DFT results

[DD-PBE0 on r2SCAN geometries] an extra Co atom in amorphous ZnSnO3, charge +2, mean over cells (remark: not checked against measurements; a learned potential made the glass; charge or spin leaves the guest in some cells; an electronic state is unsure): energy barrier to migrate 10 Å from the most stable site = 1.79 eV
[rev-vdW-DF2] clean cobalt (0001) surface, ordered monolayer of the phosphonic acid C12H24F3O3P (R-PO(OH)2 → RPO3H* + ½ H2, R = 12,12,12-trifluorododecyl), packing density 4.76 molecules/nm², 1 per supercell (remark: this kind of calculation missed its lab check; such changes were mostly too negative): overlayer-induced change in work function ΔW = -0.47 eV